formula & case & method & remark & result \\
\hline
wz-AlN:Be,Si with 8.33% Be and 8.33% Si as percentages of all cation sites & stress-free, Al$_{40}$Be$_4$Si$_4$N$_{48}$ SQS supercell, one configuration & r²SCAN & the same calculation in r2SCAN+rVV10 missed its lab check & ε$_∞$,⊥ 4.22; ion-clamped dielectric constant parallel to c 4.43 \\
gaseous Si(CH2Ph)Cl3 & name: (benzyl)trichlorosilane & ωB97M-V without VV10//ωB97X-D3(BJ) & - & permanent dipole moment (PDM) 1.81 D \\
bilayer of α-In2Se3 (fourfold side up) on α-In2Se3 (fourfold side down) midway between AbBcA BaCcB and AbBcA CbAaC stacking & in-plane lattice strained +4% along both axes, site letters run upward, cations lowercase and anions uppercase & DFT-LDA & not checked against measurements; rough, as the gap is nearly or fully closed & relative energy ΔE (reference: AbBcA BaCcB stacking) 33.65 meV per unit cell; vdW gap d$_{vdW}$ (atomic plane to atomic plane) 2.806 Å \\
gas-phase reaction AlH(CH3)2 → AlH(CH3) + CH3 & - & ωB97M(2)//PBE0-D3(BJ) & not checked against measurements & Δ$_r$H(298 K) 351.4 kJ/mol \\
amorphous In-Ga oxide (In:Ga = 1:5) & O vacancy (charge +1; the missing O was bonded to 3 Ga; nearest metals Ga at 1.8 Å, Ga at 2.2 Å, Ga at 2.4 Å, Ga at 3.4 Å and Ga at 3.5 Å) & HSE06 on r²SCAN geometries & not checked against measurements; a learned potential made the glass; this form is never the stable one in HSE06 & overall ESR hyperfine broadening from In, Ga and H nuclei (standard deviation σ) 53.5 mT; rms EPR linewidth ΔB$_{rms}$ (whole pattern, In, Ga and H hyperfine structure, top-contributing nucleus left out) 28.2 mT; fractional spin participation ratio in a supercell of approximately 180 atoms 0.038 \\
gas-phase ion-pair formation e⁻ + GaF3(NCMe) → GaF2(NCMe)⁺ + F⁻ + e⁻ & NCMe: acetonitrile & ωB97M-V//ωB97X-D3(BJ) & not checked against measurements & thermochemical onset at 0 K 9.00 eV \\
dissociation of adsorbed CH$_3$CCHC(CH)O into adsorbed CH$_3$CCHC(C)O and H on Mo(321) & - & rev-vdW-DF2 & this method missed its lab check & activation barrier relative to the adsorbed reactant 0.33 eV \\
pair of neutral Xe and Os atoms in vacuum & energetically lowest electronic state obtained & scalar-relativistic r²SCAN & - & ΔE from the lowest to the next-lowest electronic configuration found at R = 2.6 Å 0.12 eV; ΔE from the lowest to the next-lowest electronic configuration found at R = 2.8 Å 0.14 eV; ΔE from the lowest to the next-lowest electronic configuration found at R = 3 Å 0.16 eV; ΔE from the lowest to the next-lowest electronic configuration found at R = 3.25 Å 0.18 eV \\
a 3-atom Pt cluster on bare TaC(100) & lowest form found, unreacted with the surface & GGA-PBEsol & the same calculation in r2SCAN+rVV10 missed its lab check & binding energy per atom relative to isolated adatoms (positive = bound) 0.50 eV; single-atom removal energy, referenced to an isolated adatom on the surface 0.74 eV; formation energy per atom relative to the bulk metal 0.52 eV \\
B segregated at the Σ5 (210)[001] symmetric tilt grain boundary in bcc W & one solute per 0.90 nm² of boundary area & r²SCAN & not checked against measurements & surface binding energy of the solute relative to an interstitial site in bulk W, negative for binding, at the most stable site on either fracture surface -4.00 eV \\
dissociation of adsorbed CH$_3$CHCHC into adsorbed CH$_2$CHCHC and H on Ru(0001) & - & optB88-vdW//rev-vdW-DF2 & the same calculation in rev-vdW-DF2 missed its lab check & activation barrier relative to the adsorbed reactant 0.43 eV \\
gaseous PdCp(OH) & name: (cyclopentadienyl)(hydroxo)palladium & ωB97M-V//ωB97X-D3(BJ) & a ground state's spin is unsure & ground state multiplicity M 3 \\